DFT results

| compound | system | theory | remark | result |
|---|---|---|---|---|
| gas-phase reaction Ta(NtBu)(NEt2)3 + H2O → Ta(NtBu)(NEt2)2(OH) + HNEt2 | - | ωB97M(2)//PBE0-D3(BJ) | not checked against measurements | reaction enthalpy at 298 K -45.7 kJ/mol |
| addition channel of the gas-phase RuOF4 + H2 reaction leading to RuH(OH)F4 | - | PBE0-D3(BJ)//ωB97X-D3(BJ) (ωB97X-V for some structures) | not checked against measurements; spin-contaminated; a species has a lower, rearranged form | reaction enthalpy at 298 K 39.9 kJ/mol |
| gas-phase reaction CH2CHC(O)CHCHCCH → CHCCHCHCO + CH2CH | - | r²SCAN+rVV10//PBE0-D3(BJ) | not checked against measurements | reaction enthalpy at 298 K 328.8 kJ/mol |
| the gas-phase reaction ZnCl(NEtMe) → ZnCl(NHMe) + C2H4 | - | r²SCAN-D4//PBE0-D3(BJ) | not checked against measurements | reaction enthalpy at 298 K 90.6 kJ/mol |
| gas-phase reaction Al(Me-amd)I2 → Al(CH3)I2 + CH3NCNCH3 | Me-amd: N,N'-dimethylacetamidinate | ωB97M(2)//PBE0-D3(BJ) | not checked against measurements | reaction enthalpy at 298 K 283.2 kJ/mol |
| gas-phase reaction Be(OiPr)2 → BeH(OiPr) + Me2CO | - | PBE0-D3(BJ) | not checked against measurements | reaction enthalpy at 298 K 188.9 kJ/mol; reaction entropy at 298 K and 1 bar 170 J/(mol K) |
| gas-phase reaction CH3CCN(CH3)CH3 → CH3CCNCH3 + CH3 | - | ωB97M-V//PBE0-D3(BJ) | - | reaction enthalpy at 298 K 274.7 kJ/mol |
| the gas-phase ligand exchange Rh(CH2CHCH2)3 + BCl3 → Rh(CH2CHCH2)2Cl + BCl2CH2CHCH2 | - | PBE0-D3(BJ)//ωB97X-D3(BJ) | not checked against measurements | reaction enthalpy at 298 K 18.1 kJ/mol |
| gas-phase reaction Al(C2H5)2(CH3) → Al(C2H5)2 + CH3 | - | RPBE//PBE0-D3(BJ) | not checked against measurements | reaction enthalpy at 298 K 301.6 kJ/mol |
| the gas-phase reaction PH2(iPr) → PH3 + propene | - | ωB97M(2)//PBE0-D3(BJ) | not checked against measurements | reaction enthalpy at 298 K 93.3 kJ/mol |
| the gas-phase reaction SiCl3(NiPr2) → SiCl3(NHiPr) + propene | - | ωB97M(2)//PBE0-D3(BJ) | not checked against measurements | reaction enthalpy at 298 K 61.8 kJ/mol |
| gas-phase oxidative addition Ir(C2H4)(acac) + H2O → IrH(C2H4)(acac)(OH) | acac: acetylacetonate | PBE0-D3(BJ)//ωB97X-D3(BJ) | the same calculation in ωB97M-V missed its lab check on transition metals' reaction enthalpies | reaction enthalpy at 298 K -111.9 kJ/mol |